DFT results

* Hf5In (P4/mmm): MS-B86bl electronic DOS in a window of about ±0.2 eV centered on the Fermi energy 1.153 states/eV per atom